[HSE06 ΔSCF on r²SCAN+rVV10 geometries] β-Si3N4(0001) with 6.0 F and 6.0 NH per nm², C atom (in C4H10AlO; bonded to 3 H and Al) of reacted AlMe2(OiPr) (split into C4H10AlFO (with F from the slab, on F) and CH3 (on Si)), adsorption density 0.67 nm⁻² (remark: not checked against measurements; other products may be lower): C 1s BE shift from the gas-phase DMAI value for C with bonds to 3 H and Al = -0.77 eV
[r²SCAN-D4//ωB97X-D3(BJ)] gas-phase dissociative electron attachment e⁻ + MeNH2 → CH2NH2 + H⁻, parent molecule: methylamine (remark: not checked against measurements): 0 K thermochemical threshold energy = 3.02 eV
[r²SCAN ΔSCF on r²SCAN+rVV10 geometries] bare NiSi(010), in the setting Pnma, whose b is the shortest axis, Cl atom (bonded to Si of the surface) of reacted HCl (split into Cl (on Si) and H (on Si)), coverage 0.89 per nm² (remark: its lab check passed, but had no case like this; the thin slab distorts; the surface is metastable, as it has a lower form; other products may be lower): Cl 2p3/2 binding energy (referenced to the Fermi level, calibrated to one measured line) = 198.63 eV
[transition-state theory on ωB97M-V//r²SCAN+rVV10] amorphous Al2O3 with 7.2 OH/nm², HfCl4 adsorbed on a full inhibitor layer of ethanol (bound by EtOH + OH* → C2H5O* + H2O; 5.4 per nm²), 1.11 nm² periodic slab, gas held at 10 Pa (remark: not checked against measurements; one patch of a glass that a learned potential made; the slab has a lower form; with estimated vibrations): log₁₀ of the equilibrium fractional surface coverage of the undissociated molecule at 250 °C, reactions excluded = -2.4
[LDA] Hf0.5Zr0.5O2:Ce (Pca2₁, Ce on 6.25% of cation sites), one Hf15Zr15Ce2O64 quasi-random supercell as a single-domain (001) film, equibiaxial strain of -1%, Voigt axes set with 1 on the long axis and 3 on the polarization vector counted from the fluorite structure (remark: not checked against measurements): elastic tensor component C11 = 432 GPa, elastic tensor component C22 = 405 GPa, elastic tensor component C33 = 402 GPa, elastic tensor component C23 = 149 GPa, elastic tensor component C13 = 147 GPa, elastic tensor component C12 = 191 GPa
[DD-RSH-CAM] MgAl2O4 spinel, C_{Mg} center: dNN(C–O) at q = +2 = 1.28 Å, C displacement from the ideal lattice site, charge state +2 = 0.71 Å, dNN(C–O) at q = 0 = 1.32 Å, C displacement from the ideal lattice site, charge state 0 = 1.29 Å, dNN(C–O) at q = -1 = 1.20 Å, C displacement from the ideal lattice site, charge state -1 = 1.50 Å
[ωB97M-V/SMD//B3LYP-D4 with no outer waters] formation of [Pt(NH3)4]²⁺ from [Pt(NH3)3(H2O)]²⁺ and NH3 in aqueous solution with release of H2O (remark: this method missed its lab check; the method's mean absolute error on like measurements is 8.1 log units): log10 of the stability constant at 25 °C = 11.7, ΔG°_rxn(25 °C) = -66.8 kJ mol⁻¹
[RPBE + defect scattering theory] CoSi2 [Fm-3m], S_{i} center (remark: not checked against measurements): residual resistivity per atomic percent in the dilute limit = 7.39 μΩ cm per at.%
[r²SCAN] amorphous In-Ga oxide (In:Ga = 1:1), O atom (bonded to 2 In and 1 Ga; 3.21 Å from the defect) at an O vacancy (charge +2; the missing O was bonded to 2 In and 1 Ga; nearest metals Ga at 2.5 Å, In at 2.5 Å, In at 2.6 Å, Ga at 2.7 Å and In at 3.4 Å) (remark: not checked against measurements; a learned potential made the glass; without the cell's charged background, about 0.2 eV higher per unit of positive charge; with the core hole its sign may differ): initial-state contribution to the O 1s binding energy shift from the average over O atoms in the defect-free film = 0.00 eV, O 1s binding energy shift without final-state effects, relative to the same atom in the absence of the defect = 0.08 eV
[ωB97X-D3(BJ)] gaseous SCl3⁻, singlet, anion of: sulfur trichloride: Hirshfeld partial charge on sulfur = 0.02 e, min. signed Hirshfeld charge on one Cl atom = -0.44 e, highest q_Hirshfeld among the Cl atoms = -0.14 e
[binary-encounter-Bethe (BEB) theory on Hartree-Fock orbitals with an ωB97M-V threshold] gaseous WCl5(OH2), name: aquapentachlorotungsten (remark: not checked against measurements; its ionization threshold is unsure; Hartree-Fock's electronic state may differ from DFT's): total electron ionization cross section at 10 eV = 0.104 Å², total electron ionization cross section at 12 eV = 0.292 Å², total electron ionization cross section at 15 eV = 2.20 Å², total electron ionization cross section at 20 eV = 7.18 Å², total electron ionization cross section at 30 eV = 14.1 Å², total electron ionization cross section at 50 eV = 19.8 Å²
[r²SCAN+rVV10] Cu(111) (clean surface), reaction [C2H5O]* + Ru(EtCp)2 → EtCp* + [C2H5O]Ru(EtCp) (Ru(EtCp)2 = bis(ethylcyclopentadienyl)ruthenium) at a full inhibitor layer of ethanol (bound by EtOH → C2H5O* + ½ H2; 4.7 per nm²), less one molecule per cell,, 1.48 nm² surface unit cell (remark: not checked against measurements): ΔE, separated reactants → separated products = 2.08 eV
[B2GP-PLYP-D3(BJ)//ωB97X-D3(BJ)] the gas-phase dissociation Mn(O2CH) → Mn + O2CH (remark: not checked against measurements): bond cleavage energy at 0 K = 3.87 eV
[HSE06 on r²SCAN geometries] a-InGaZnO4 cooled at a rate of 270 × 10¹² K/s, O atom (bonded to 2 In, 1 Ga and 1 Zn; 2.81 Å from the defect) at an O vacancy (charge +2; the missing O was bonded to 1 In, 1 Ga and 1 Zn; nearest metals Zn at 2.0 Å, In at 2.3 Å, Ga at 2.5 Å, Zn at 3.1 Å and In at 3.3 Å) (remark: such values missed their lab check; a learned potential made the glass): ¹⁷O quadrupolar coupling constant C_Q = -2.93 MHz
[transition-state theory with Eckart tunneling on r²SCAN-D4//ωB97X-D3(BJ)] protolytic ligand substitution of TiCl4(g) with (CH3)2NNH2(g) that produces Ti(CH3N(CH3)NH)Cl3(g) and releases HCl(g) (remark: the same calculation in ωB97M-V missed its lab check on rates): log10 k_HPL at 100 °C (k in cm³/molecule/s) = -15.5, log10 k_HPL at 200 °C (k in cm³/molecule/s) = -15.4, log10 k_HPL at 300 °C (k in cm³/molecule/s) = -15.3, log10 k_HPL at 400 °C (k in cm³/molecule/s) = -15.1
[LAK + Boltzmann transport with a constant relaxation time] Mo3NiB3 [Cmcm], r2SCAN structure, axes a < b < c (remark: the same calculation in r2SCAN missed its lab check on Hall coefficients for a constant mean free path): ordinary low-field Hall coefficient RH for B ∥ a at 295 K (negative for electrons) = -3.13 ×10⁻¹⁰ m³/C, low-field Hall coefficient R0 for H ∥ b at T = 295 K = -2.03 ×10⁻¹⁰ m³/C, ordinary Hall coefficient R0 in the low-field limit (T = 295 K, H ∥ c, negative for electrons) = -4.59 ×10⁻¹⁰ m³/C, orientationally averaged weak-field ordinary Hall coefficient at 295 K = -3.25 ×10⁻¹⁰ m³/C